Simulation summary

compound, case, functional, remark, result
reaction of adsorbed cyclo[CH(O)CH2CH2CHCHCH] with adsorbed O to adsorbed cyclo[CCH(O)CH2CH2CHCH] and OH on Ru(10-11), -, harmonic transition-state theory on r²SCAN+rVV10//rev-vdW-DF2, the same calculation in rev-vdW-DF2 missed its lab check on barriers, "log10 of the forward rate constant in s⁻¹ (200 °C, per site at unit coverages) 0.2; log10 of the forward rate constant in s⁻¹ (300 °C, per site at unit coverages) 2.5; log10 of the forward rate constant in s⁻¹ (400 °C, per site at unit coverages) 4.1; log10 of the backward rate constant in s⁻¹ (300 °C, per site at unit coverages) 3.9"
reaction Mo((CH3)3CN)2(N(CH3)2)2* → Mo((CH3)3CN)(N(CH3)2)2* + (CH3)3CN* on Mo(110) precovered with 1.7 N(CH3)2 per nm², 1.75 nm² surface supercell, harmonic transition-state theory on RPBE//rev-vdW-DF2, "may be too fast, as any rise to the separated fragments isn't counted; the reactant is unbound in this method, so this means little", log10 of the forward rate constant in s⁻¹ (200 °C) 8.6; log10 of the forward rate constant in s⁻¹ (300 °C) 9.4; log10 of the forward rate constant in s⁻¹ (400 °C) 10.0
transfer of one hydrogen atom from a ligand of adsorbed Ir(acac)3 onto the Ir(111) surface to leave adsorbed Ir(CH3C(O)CC(CH3)O)(acac)2, acac: acetylacetonate, harmonic transition-state theory on optB88-vdW//rev-vdW-DF2, the same calculation in rev-vdW-DF2 missed its lab check on barriers, "log10 of the forward rate constant in s⁻¹ (200 °C) 8.8; log10 of the forward rate constant in s⁻¹ (300 °C) 9.6; log10 of the forward rate constant in s⁻¹ (400 °C) 10.2; log10 of the backward rate constant in s⁻¹ (300 °C, per site at unit coverages) 0.6; log10 of the reaction probability per collision from the gas (300 °C) 0.0"
the reaction Zn(C2H5)(hfac)* → Zn(hfac)* + C2H5* on Rh(111), hfac: hexafluoroacetylacetonate, harmonic transition-state theory on optB88-vdW//rev-vdW-DF2, the same calculation in rev-vdW-DF2 missed its lab check on barriers, "log10 of the forward rate constant in s⁻¹ (200 °C) 11.2; log10 of the forward rate constant in s⁻¹ (300 °C) 11.4; log10 of the forward rate constant in s⁻¹ (400 °C) 11.6; log10 of the backward rate constant in s⁻¹ (300 °C, per site at unit coverages) 10.9; log10 of the reaction probability per collision from the gas (300 °C) 0.0"